First-principles data

Fm-3m CeO2(111) on Cmcm DyCl3(021) was studied in r2SCAN+rVV10, where its work of separation equals 0.52 J/m², its shortest distance across equals 2.27 Å and its interface dipole equals -1.30 eV.
Within r2SCAN+rVV10, molybdenum(110) on a molybdenum dioxide (1̄01) substrate is found to have a work of separation of 3.29 J/m², a work of adhesion (at most twice the metal's surface energy) of 3.29 J/m², a contact angle of 91 degrees and a spacing of 1.42 Å.
Within r2SCAN+rVV10, dimolybdenum nitride (001) (I4₁/amd) on silicon diselenide (010) (Ibam) (remark: this method failed a lab check: work of separation) is found to have a work of separation of 1.59 J/m².
Within r2SCAN+rVV10, scandium trialuminide (100) (Pm3̄m) on VIr₃(100) (Pm3̄m) is found to have a work of separation of 5.61 J/m², a shortest distance across of 2.50 Å and a contact potential of -0.63 eV.
zinc germanium nitride (010) (Pna2₁) on InGa₃N₄(010) (Cm) [wurtzite (11-20)] was studied in r2SCAN+rVV10, where its work of separation equals 3.75 J/m², its shortest distance across equals 1.88 Å and its interface dipole equals 0.38 eV.
dicobalt boride (101) (I4/mcm) on SrZrN₂(101̄4) (R3̄m) was studied in r2SCAN+rVV10 (remark: this method failed a lab check: work of separation), where its work of separation equals 2.26 J/m².
P21/m TaSe3(001) on R-3m PdCoO2(01-12) was studied in r2SCAN+rVV10, where its work of separation equals 0.68 J/m², its shortest distance across equals 2.45 Å and its contact potential equals 0.68 eV.
Pt(111) on Sr-ended SrZrO3(101) (orthorhombic perovskite structure) was studied in r2SCAN+rVV10 (remark: this method failed a lab check: a work of adhesion's change between two substrates), where its work of separation equals 1.19 J/m², its work of adhesion (at most twice the metal's surface energy) equals 1.19 J/m² and its contact angle equals 116 degrees.
Within r2SCAN+rVV10, boron nitride (110) (F4̄3m) on germanium monosulfide (100) (Pnma) is found to have a work of separation of 0.38 J/m², a shortest distance across of 3.30 Å and an interface dipole of 0.10 eV.
CuZn(110) on SrO(001) (rock salt structure) was studied in r2SCAN+rVV10 (remark: this method failed a lab check: a work of adhesion's change between two substrates), where its work of separation equals 0.81 J/m², its work of adhesion (at most twice the metal's surface energy) equals 0.81 J/m² and its contact angle equals 120 degrees.
Within r2SCAN+rVV10, InGaP₂(001) (P4̄m2) [zincblende (100)] on zirconia(001) (P4₂/nmc) is found to have a work of separation of 0.60 J/m², a shortest distance across of 1.93 Å and an interface dipole of 0.53 eV.
Within r2SCAN+rVV10, zinc chloride (110) (Pna2₁) on MgAl₂C₂(0001) (P3̄m1) is found to have a work of separation of 0.80 J/m², a shortest distance across of 1.99 Å and an interface dipole of 1.69 eV.
copper(111) on a rhodium silicide (001) substrate was studied in r2SCAN+rVV10, where its work of separation equals 2.85 J/m², its work of adhesion (at most twice the metal's surface energy) equals 2.85 J/m², its contact angle equals 57 degrees and its spacing equals 1.93 Å.
magnesium stannide (111) (Fm3̄m) on indium monoselenide (0001) (R3m) was studied in r2SCAN+rVV10, where its work of separation equals 0.41 J/m², its shortest distance across equals 2.89 Å and its interface dipole equals -1.11 eV.
Within r2SCAN+rVV10, silver aluminum selenide (101) (I4̄2d) on NbRuSb(100) (F4̄3m) is found to have a work of separation of 1.47 J/m², a shortest distance across of 2.50 Å and an interface dipole of 1.16 eV.
Within r2SCAN+rVV10, P-6m2 InSe(0001) on Fm-3m GeTe(111) is found to have a work of separation of 0.36 J/m², a shortest distance across of 3.28 Å and an interface dipole of 0.18 eV.
Within r2SCAN+rVV10, calcium fluoride (111) (Fm3̄m) on indium monoselenide (0001) (R3m) is found to have a work of separation of 0.33 J/m², a shortest distance across of 3.26 Å and an interface dipole of 0.12 eV.
nickel diantimonide (010) (Pnnm) on Sr₂ZnN₂(001) (I4/mmm) was studied in r2SCAN+rVV10 (remark: this method failed a lab check: work of separation), where its work of separation equals 1.09 J/m².
Within r2SCAN+rVV10, dirhodium phosphide (100) (Fm3̄m) on Mo₃B₂(100) (P4/mbm) is found to have a work of separation of 5.22 J/m², a shortest distance across of 2.09 Å and a contact potential of 0.10 eV.
Au(001) on BeO(11−20) (wurtzite structure) was studied in r2SCAN+rVV10 (remark: this method failed a lab check: a work of adhesion's change between two substrates), where its work of separation equals 0.55 J/m², its work of adhesion (at most twice the metal's surface energy) equals 0.55 J/m² and its contact angle equals 127 degrees.